Computed values

| formula | symmetry | case | functional | remark | result |
|---|---|---|---|---|---|
| AgTeO3 | P21/m | holes | HSE06 with spin–orbit coupling | - | thermoelectric power (TEP) at 600 K with doping of 1e+18 per cubic centimetre 737 μV/K; thermoelectric power (TEP) at 600 K with doping of 1e+19 per cubic centimetre 538 μV/K; thermoelectric power (TEP) at 600 K with doping of 1e+20 per cubic centimetre 342 μV/K; thermoelectric power (TEP) at 600 K with doping of 1e+21 per cubic centimetre 156 μV/K |
| tetragonal Ag2BeSnSe4 | I-42m, No. 121 | free carriers (electrons) | HSE06 with spin–orbit coupling | - | thermoelectric power (TEP) at 600 K with doping of 1e+18 per cubic centimetre -347 μV/K; thermoelectric power (TEP) at 600 K with doping of 1e+19 per cubic centimetre -174 μV/K; thermoelectric power (TEP) at 600 K with doping of 1e+20 per cubic centimetre -106 μV/K |
| Ca2(PO4)Cl | Pbcm | holes | HSE06 with spin–orbit coupling | - | thermoelectric power (TEP) at 600 K with doping of 1e+18 per cubic centimetre 748 μV/K; thermoelectric power (TEP) at 600 K with doping of 1e+19 per cubic centimetre 550 μV/K; thermoelectric power (TEP) at 600 K with doping of 1e+20 per cubic centimetre 351 μV/K; thermoelectric power (TEP) at 600 K with doping of 1e+21 per cubic centimetre 149 μV/K |
| γ-selenium dioxide | - | hole carriers | r2SCAN with spin–orbit coupling | - | thermoelectric power (TEP) at 600 K with doping of 1e+18 per cubic centimetre 789 μV/K; thermoelectric power (TEP) at 600 K with doping of 1e+19 per cubic centimetre 590 μV/K; thermoelectric power (TEP) at 600 K with doping of 1e+20 per cubic centimetre 393 μV/K; thermoelectric power (TEP) at 600 K with doping of 1e+21 per cubic centimetre 204 μV/K |
| tetragonal BeSiSb2 | I-42d, No. 122 | hole carriers | r2SCAN with spin–orbit coupling | The undoped crystal's own electrons and holes change the coefficient by 10 μV/K or more up to 10¹⁸ per cm³ at 600 K and up to 10¹⁹ at 900 K, and the second set's often at heavier doping and lower temperature too. Those values hang on the gap, and on giving electrons and holes the same relaxation time. r2SCAN usually makes a gap too narrow. HSE06 gives these bands a gap of 0.73 eV | thermoelectric power (TEP) at 600 K with doping of 1e+18 per cubic centimetre 388 μV/K; thermoelectric power (TEP) at 600 K with doping of 1e+19 per cubic centimetre 297 μV/K; thermoelectric power (TEP) at 600 K with doping of 1e+20 per cubic centimetre 135 μV/K |
| BaZn2O3 | Immm | electrons | HSE06 with spin–orbit coupling | - | thermoelectric power (TEP) at 600 K with doping of 1e+18 per cubic centimetre -439 μV/K; thermoelectric power (TEP) at 600 K with doping of 1e+19 per cubic centimetre -246 μV/K; thermoelectric power (TEP) at 600 K with doping of 1e+20 per cubic centimetre -90 μV/K |
| tetragonal TlS | I4/mcm | electrons | HSE06 with spin–orbit coupling | - | thermoelectric power (TEP) at 600 K with doping of 1e+18 per cubic centimetre -569 μV/K; thermoelectric power (TEP) at 600 K with doping of 1e+19 per cubic centimetre -372 μV/K; thermoelectric power (TEP) at 600 K with doping of 1e+20 per cubic centimetre -191 μV/K; thermoelectric power (TEP) at 600 K with doping of 1e+21 per cubic centimetre -84 μV/K |
| Ba2Y2O5 | P4/mmm | holes | r2SCAN with spin–orbit coupling | - | thermoelectric power (TEP) at 600 K with doping of 1e+18 per cubic centimetre 706 μV/K; thermoelectric power (TEP) at 600 K with doping of 1e+19 per cubic centimetre 508 μV/K; thermoelectric power (TEP) at 600 K with doping of 1e+20 per cubic centimetre 315 μV/K; thermoelectric power (TEP) at 600 K with doping of 1e+21 per cubic centimetre 166 μV/K |
| orthorhombic yttrium molybdate (Y2Mo3O12) | Pba2, No. 32 | hole carriers | r2SCAN with spin–orbit coupling | The holes are so heavy that they may hop rather than move in bands, which the calculation assumes | thermoelectric power (TEP) at 600 K with doping of 1e+18 per cubic centimetre 868 μV/K; thermoelectric power (TEP) at 600 K with doping of 1e+19 per cubic centimetre 670 μV/K; thermoelectric power (TEP) at 600 K with doping of 1e+20 per cubic centimetre 471 μV/K; thermoelectric power (TEP) at 600 K with doping of 1e+21 per cubic centimetre 272 μV/K |
| triclinic Cu2C3S3 | P-1, No. 2 | hole carriers | r2SCAN with spin–orbit coupling | The undoped crystal's own electrons and holes change the coefficient by 10 μV/K or more up to 10²¹ per cm³ at 300 K, up to 10²¹ at 600 K and up to 10²¹ at 900 K, and the second set's often at heavier doping and lower temperature too. Those values, of which some even have their sign reversed, hang on the overlap, and on giving electrons and holes the same relaxation time. r2SCAN can close a real gap. HSE06 gives these bands no gap | thermoelectric power (TEP) at 600 K with doping of 1e+18 per cubic centimetre -34 μV/K; thermoelectric power (TEP) at 600 K with doping of 1e+19 per cubic centimetre -34 μV/K; thermoelectric power (TEP) at 600 K with doping of 1e+20 per cubic centimetre -33 μV/K; thermoelectric power (TEP) at 600 K with doping of 1e+21 per cubic centimetre -17 μV/K |
| hexagonal lithium cadmium borate (LiCdBO3) | P-6, No. 174 | hole carriers | r2SCAN with spin–orbit coupling | - | thermoelectric power (TEP) at 600 K with doping of 1e+18 per cubic centimetre 674 μV/K; thermoelectric power (TEP) at 600 K with doping of 1e+19 per cubic centimetre 476 μV/K; thermoelectric power (TEP) at 600 K with doping of 1e+20 per cubic centimetre 280 μV/K; thermoelectric power (TEP) at 600 K with doping of 1e+21 per cubic centimetre 99 μV/K |
| tetragonal AgCd2GaO4 | I-42m, No. 121 | free carriers (electrons) | r2SCAN with spin–orbit coupling | The undoped crystal's own electrons and holes change the coefficient by 10 μV/K or more up to 10¹⁹ per cm³ at 300 K, up to 10¹⁹ at 600 K and up to 10²⁰ at 900 K, and the second set's often at heavier doping and lower temperature too. Those values hang on the overlap, and on giving electrons and holes the same relaxation time. r2SCAN can close a real gap. HSE06 gives these bands a gap of 1.07 eV | thermoelectric power (TEP) at 600 K with doping of 1e+18 per cubic centimetre -58 μV/K; thermoelectric power (TEP) at 600 K with doping of 1e+19 per cubic centimetre -62 μV/K; thermoelectric power (TEP) at 600 K with doping of 1e+20 per cubic centimetre -56 μV/K |
| triclinic C10H16Li4N2O10 | P-1, No. 2 | hole carriers | HSE06 with spin–orbit coupling | The holes are so heavy that they may hop rather than move in bands, which the calculation assumes | thermoelectric power (TEP) at 600 K with doping of 1e+18 per cubic centimetre 783 μV/K; thermoelectric power (TEP) at 600 K with doping of 1e+19 per cubic centimetre 584 μV/K; thermoelectric power (TEP) at 600 K with doping of 1e+20 per cubic centimetre 386 μV/K; thermoelectric power (TEP) at 600 K with doping of 1e+21 per cubic centimetre 185 μV/K |
| orthorhombic MgZnSe2 | Pna21, No. 33 | free carriers (electrons) | r2SCAN with spin–orbit coupling | - | thermoelectric power (TEP) at 600 K with doping of 1e+18 per cubic centimetre -367 μV/K; thermoelectric power (TEP) at 600 K with doping of 1e+19 per cubic centimetre -181 μV/K; thermoelectric power (TEP) at 600 K with doping of 1e+20 per cubic centimetre -56 μV/K |
| trigonal cesium tellurite (Cs2TeO3) | P321, No. 150 | free carriers (electrons) | HSE06 with spin–orbit coupling | - | thermoelectric power (TEP) at 600 K with doping of 1e+18 per cubic centimetre -704 μV/K; thermoelectric power (TEP) at 600 K with doping of 1e+19 per cubic centimetre -506 μV/K; thermoelectric power (TEP) at 600 K with doping of 1e+20 per cubic centimetre -310 μV/K; thermoelectric power (TEP) at 600 K with doping of 1e+21 per cubic centimetre -128 μV/K |
| tetragonal Ti2Ni2AlSb | I-42d, No. 122 | hole carriers | HSE06 with spin–orbit coupling | - | thermoelectric power (TEP) at 600 K with doping of 1e+18 per cubic centimetre 627 μV/K; thermoelectric power (TEP) at 600 K with doping of 1e+19 per cubic centimetre 604 μV/K; thermoelectric power (TEP) at 600 K with doping of 1e+20 per cubic centimetre 408 μV/K; thermoelectric power (TEP) at 600 K with doping of 1e+21 per cubic centimetre 212 μV/K |
| orthorhombic CaAu2SnS4 | I222, No. 23 | free carriers (electrons) | HSE06 with spin–orbit coupling | - | thermoelectric power (TEP) at 600 K with doping of 1e+18 per cubic centimetre -484 μV/K; thermoelectric power (TEP) at 600 K with doping of 1e+19 per cubic centimetre -289 μV/K; thermoelectric power (TEP) at 600 K with doping of 1e+20 per cubic centimetre -116 μV/K; thermoelectric power (TEP) at 600 K with doping of 1e+21 per cubic centimetre -33 μV/K |
| triclinic Na2B2O4(OH)4·6H2O | P-1, No. 2 | hole carriers | HSE06 with spin–orbit coupling | The holes are so heavy that they may hop rather than move in bands, which the calculation assumes | thermoelectric power (TEP) at 600 K with doping of 1e+18 per cubic centimetre 772 μV/K; thermoelectric power (TEP) at 600 K with doping of 1e+19 per cubic centimetre 574 μV/K; thermoelectric power (TEP) at 600 K with doping of 1e+20 per cubic centimetre 374 μV/K; thermoelectric power (TEP) at 600 K with doping of 1e+21 per cubic centimetre 167 μV/K |
| TiSnF6 | C2/c | holes | r2SCAN with spin–orbit coupling | - | thermoelectric power (TEP) at 600 K with doping of 1e+18 per cubic centimetre 726 μV/K; thermoelectric power (TEP) at 600 K with doping of 1e+19 per cubic centimetre 527 μV/K; thermoelectric power (TEP) at 600 K with doping of 1e+20 per cubic centimetre 331 μV/K; thermoelectric power (TEP) at 600 K with doping of 1e+21 per cubic centimetre 144 μV/K |
| double perovskite Ca2GaTaO6 | - | hole carriers | r2SCAN with spin–orbit coupling | The holes are so heavy that they may hop rather than move in bands, which the calculation assumes | thermoelectric power (TEP) at 600 K with doping of 1e+18 per cubic centimetre 869 μV/K; thermoelectric power (TEP) at 600 K with doping of 1e+19 per cubic centimetre 671 μV/K; thermoelectric power (TEP) at 600 K with doping of 1e+20 per cubic centimetre 473 μV/K; thermoelectric power (TEP) at 600 K with doping of 1e+21 per cubic centimetre 279 μV/K |
| fergusonite yttrium niobate | C2/c, No. 15 | free carriers (electrons) | r2SCAN with spin–orbit coupling | - | thermoelectric power (TEP) at 600 K with doping of 1e+18 per cubic centimetre -764 μV/K; thermoelectric power (TEP) at 600 K with doping of 1e+19 per cubic centimetre -566 μV/K; thermoelectric power (TEP) at 600 K with doping of 1e+20 per cubic centimetre -369 μV/K; thermoelectric power (TEP) at 600 K with doping of 1e+21 per cubic centimetre -182 μV/K |
| tetragonal calcium hydride iodide (CaHI) | P4/nmm, No. 129 | hole carriers | r2SCAN with spin–orbit coupling | - | thermoelectric power (TEP) at 600 K with doping of 1e+18 per cubic centimetre 591 μV/K; thermoelectric power (TEP) at 600 K with doping of 1e+19 per cubic centimetre 394 μV/K; thermoelectric power (TEP) at 600 K with doping of 1e+20 per cubic centimetre 209 μV/K; thermoelectric power (TEP) at 600 K with doping of 1e+21 per cubic centimetre 89 μV/K |
| monoclinic Ba2SrGa2As4 | C2/m, No. 12 | free carriers (electrons) | HSE06 with spin–orbit coupling | - | thermoelectric power (TEP) at 600 K with doping of 1e+18 per cubic centimetre -338 μV/K; thermoelectric power (TEP) at 600 K with doping of 1e+19 per cubic centimetre -356 μV/K; thermoelectric power (TEP) at 600 K with doping of 1e+20 per cubic centimetre -175 μV/K; thermoelectric power (TEP) at 600 K with doping of 1e+21 per cubic centimetre -23 μV/K |
| CaHf(PO4)2 | C2/m | holes | r2SCAN with spin–orbit coupling | - | thermoelectric power (TEP) at 600 K with doping of 1e+18 per cubic centimetre 802 μV/K; thermoelectric power (TEP) at 600 K with doping of 1e+19 per cubic centimetre 604 μV/K; thermoelectric power (TEP) at 600 K with doping of 1e+20 per cubic centimetre 405 μV/K; thermoelectric power (TEP) at 600 K with doping of 1e+21 per cubic centimetre 203 μV/K |
| tetragonal BaCuSeF | P4/nmm, No. 129 | free carriers (electrons) | HSE06 with spin–orbit coupling | - | thermoelectric power (TEP) at 600 K with doping of 1e+18 per cubic centimetre -500 μV/K; thermoelectric power (TEP) at 600 K with doping of 1e+19 per cubic centimetre -304 μV/K; thermoelectric power (TEP) at 600 K with doping of 1e+20 per cubic centimetre -134 μV/K |
| tetragonal KAg2PS4 | I-42m, No. 121 | free carriers (electrons) | r2SCAN with spin–orbit coupling | - | thermoelectric power (TEP) at 600 K with doping of 1e+18 per cubic centimetre -414 μV/K; thermoelectric power (TEP) at 600 K with doping of 1e+19 per cubic centimetre -223 μV/K; thermoelectric power (TEP) at 600 K with doping of 1e+20 per cubic centimetre -80 μV/K |
| triclinic C2H5KN3O3PS2 | P-1, No. 2 | free carriers (electrons) | r2SCAN with spin–orbit coupling | The electrons are so heavy that they may hop rather than move in bands, which the calculation assumes | thermoelectric power (TEP) at 600 K with doping of 1e+18 per cubic centimetre -732 μV/K; thermoelectric power (TEP) at 600 K with doping of 1e+19 per cubic centimetre -534 μV/K; thermoelectric power (TEP) at 600 K with doping of 1e+20 per cubic centimetre -335 μV/K; thermoelectric power (TEP) at 600 K with doping of 1e+21 per cubic centimetre -134 μV/K |
| rhombohedral rhodium sulfate (Rh2(SO4)3) | R-3, No. 148 | free carriers (electrons) | HSE06 with spin–orbit coupling | The electrons are so heavy that they may hop rather than move in bands, which the calculation assumes | thermoelectric power (TEP) at 600 K with doping of 1e+18 per cubic centimetre -790 μV/K; thermoelectric power (TEP) at 600 K with doping of 1e+19 per cubic centimetre -591 μV/K; thermoelectric power (TEP) at 600 K with doping of 1e+20 per cubic centimetre -393 μV/K; thermoelectric power (TEP) at 600 K with doping of 1e+21 per cubic centimetre -193 μV/K |
| monoclinic ZrTi2Ni2Pd2As4 | Pm, No. 6 | free carriers (electrons) | HSE06 with spin–orbit coupling | - | thermoelectric power (TEP) at 600 K with doping of 1e+18 per cubic centimetre -1 μV/K; thermoelectric power (TEP) at 600 K with doping of 1e+19 per cubic centimetre -2 μV/K; thermoelectric power (TEP) at 600 K with doping of 1e+20 per cubic centimetre -12 μV/K; thermoelectric power (TEP) at 600 K with doping of 1e+21 per cubic centimetre -53 μV/K |
| SrZnO2 | Pna21 | holes | r2SCAN with spin–orbit coupling | The holes are so heavy that they may hop rather than move in bands, which the calculation assumes | thermoelectric power (TEP) at 600 K with doping of 1e+18 per cubic centimetre 860 μV/K; thermoelectric power (TEP) at 600 K with doping of 1e+19 per cubic centimetre 662 μV/K; thermoelectric power (TEP) at 600 K with doping of 1e+20 per cubic centimetre 464 μV/K; thermoelectric power (TEP) at 600 K with doping of 1e+21 per cubic centimetre 266 μV/K |
| Na2S2O7 | P-1 | electrons | HSE06 with spin–orbit coupling | - | thermoelectric power (TEP) at 600 K with doping of 1e+18 per cubic centimetre -507 μV/K; thermoelectric power (TEP) at 600 K with doping of 1e+19 per cubic centimetre -311 μV/K; thermoelectric power (TEP) at 600 K with doping of 1e+20 per cubic centimetre -134 μV/K |
| orthorhombic molybdenum trioxide (MoO3) | Cmcm, No. 63 | free carriers (electrons) | HSE06 with spin–orbit coupling | - | thermoelectric power (TEP) at 600 K with doping of 1e+18 per cubic centimetre -675 μV/K; thermoelectric power (TEP) at 600 K with doping of 1e+19 per cubic centimetre -477 μV/K; thermoelectric power (TEP) at 600 K with doping of 1e+20 per cubic centimetre -281 μV/K; thermoelectric power (TEP) at 600 K with doping of 1e+21 per cubic centimetre -98 μV/K |